Calculated properties

With r2SCAN on HSE06 geometries, we obtain for a complex of substitutional B on the Al site and substitutional Li on the Al site in aluminum nitride (AlN) (charge -1, spin 1/2, about C1 symmetry, nucleus: Al with 4 N at 1.88 to 1.93 Å, 4.31 Å from the atom with the most spin) (remark: the isotropic part lacks core polarization) an isotropic ²⁷Al hyperfine coupling a of 9.65 MHz and an axial ²⁷Al hyperfine coupling b (A∥ = a + 2b) of 2.92 MHz.